Compound & System & Method & Remark & C 1s binding energy (referenced to the vacuum level of the adsorbate-free surface, calibrated to one measured line) [eV] \\
\hline
amorphous SiO2 with 4.1 OH per nm² & C atom (in C4H11O3Si; bonded to 3 H and C; one of 2 alike) of the adsorbed product of the step O-Si(OEt)3* + H2O → O-Si(OH)(OEt)2* + EtOH (earlier: Si(OEt)4 binds at O-H and loses OEt as EtOH), coverage 0.69 per nm² & PBEsol ΔSCF on r2SCAN+rVV10 geometries & its lab check passed, but had no case like this; one small patch, and a learned potential made the glass; the surface is metastable, as it has a lower form; the product may have lower forms & 290.47 \\